Computed values

Task: estimate the DFT-r2SCAN result for an O atom (bonded to 3 In and 1 Ga; to 3 In without the defect; 2.47 Å from the defect) at an O vacancy with one H 2.6 Å away (charge -1; as H on metal; the missing O was bonded to 3 In; the metals nearest to the vacant site are In at 1.6 Å, In at 2.2 Å, In at 2.5 Å, In at 2.8 Å and Ga at 3.0 Å) in amorphous In-Ga oxide (In:Ga = 3:1) (remark: such values missed their lab check; a learned potential made the glass; it may ionize in a larger cell; metals trap two of the electrons, and in HSE06 such forms are almost never as stable as charge +1).
Answer: NQCC C_Q for ¹⁷O 2.43 MHz and asymmetry parameter η of the electric field gradient tensor 0.75

Task: estimate the HSE06 on r²SCAN geometries result for an O atom (bonded to 2 In and 2 Ga at 1.91 to 2.48 Å) in In-Ga-O in the amorphous phase (In:Ga at. ratio 1:2) (non-defective cell, melt-quench realization 7) (remark: such values missed their lab check; a learned potential made the glass).
Answer: NQCC C_Q for ¹⁷O 3.31 MHz

Task: estimate the HSE06 on r²SCAN geometries result for an O atom (bonded to 3 In at 2.13 to 2.26 Å) in amorphous In2O3 (defect-free, quenched sample 5) (remark: such values missed their lab check; a learned potential made the glass; the sign means little, as η is near 1).
Answer: NQCC C_Q for ¹⁷O 3.16 MHz

Q: What does HSE06 on r²SCAN geometries give for an O atom (bonded to 2 Ga and 1 Zn at 1.82 to 1.88 Å) in Ga-Zn-O in the amorphous phase (Ga:Zn at. ratio 2:1) (non-defective cell, melt-quench realization 8) (remark: such values missed their lab check; a learned potential made the glass)?
A: The NQCC C_Q for ¹⁷O is 5.88 MHz.